DFT results

HSE06 run on Zr2Sn2SeS7, sheet (remark: doubtful: it includes the strain energy of another functional's geometry) finished: E_mix (reference: ZrSnS4 and ZrSnSe4 sheets of the same type) = -4.968 meV atom⁻¹
HSE06 run on Zr2Sn2Se5S3, sheet (remark: doubtful: it includes the strain energy of another functional's geometry) finished: E_mix (reference: ZrSnS4 and ZrSnSe4 sheets of the same type) = -3.268 meV atom⁻¹